DFT results

| compound | symmetry | case | method | remark | ¹³⁹La isotropic hyperfine coupling constant [MHz] | ¹³⁹La dipolar hyperfine term A_dip (A∥ = A_iso + 2A_dip) [MHz] |
|---|---|---|---|---|---|---|
| hexagonal lanthanum oxide | P-3m1, trigonal | F_O-v_O associate, charge -2, spin 3/2, on the O site with 6 La at a mean 2.73 Å and the O site with 4 La at a mean 2.39 Å, about Cs symmetry, nucleus: La with 5 O at 2.35 to 3.02 Å and 1 F at 2.91 Å, with the most spin, mean of 2 alike | HSE06 | hardly checked against measurements for such a metal; the ground state is unsure; the orbital term is left out, and may be large; the isotropic part lacks core polarization | 46.5 | 2.78 |